First-principles data

[r²SCAN+rVV10] Cs2PdSb2 in Cmcm: Pd–Sb nearest-neighbor distance = 2.67 Å, Cs–Pd nearest-neighbor distance = 3.44 Å, Cs–Sb nearest-neighbor distance = 3.84 Å
[r2SCAN] Au1 Ge1 Lu1 in P63mc: imaginary part of the interband dielectric function at 3 eV = 17, imaginary part of the interband dielectric function at 5 eV = 9.4